DFT results

1. ThTe2 (space group Immm), no spin: r2SCAN+rVV10 ΔH_f -1.41 eV atom⁻¹
2. trigonal LiCuSnF6 (space group P312, no. 149): r2SCAN meta-GGA ΔH_f -2.47 eV atom⁻¹
3. orthorhombic Nb2HSe4 (space group Pmma, no. 51): r2SCAN meta-GGA ΔH_f -0.93 eV atom⁻¹
4. hexagonal CeRhSb (space group P63/mmc, no. 194): r2SCAN+rVV10 ΔH_f -1.01 eV atom⁻¹
5. hexagonal La2NiGa3 (space group P6/mmm, no. 191): r2SCAN meta-GGA ΔH_f -0.65 eV atom⁻¹
6. triclinic Bi3O2Cl5 (space group P-1, no. 2): HSE06+D3 ΔH_f -1.23 eV atom⁻¹
7. tetragonal AlZrTe (space group P4/nmm, no. 129): r2SCAN+rVV10 ΔH_f -0.70 eV atom⁻¹
8. TlInBr4Cl2 (space group C2): r2SCAN+rVV10 ΔH_f -0.93 eV atom⁻¹
9. ThV2Ge2C (space group P4/mmm): DFT (PBE) ΔH_f -0.57 eV atom⁻¹
10. tetragonal Na3TlI4 (space group I4/mmm, no. 139): r2SCAN+rVV10 ΔH_f -1.25 eV atom⁻¹
11. monoclinic TiP2 (space group C2/m, no. 12): r2SCAN meta-GGA ΔH_f -0.70 eV atom⁻¹
12. monoclinic ScGa5(BO3)6 (space group C2, no. 5): r2SCAN meta-GGA ΔH_f -2.49 eV atom⁻¹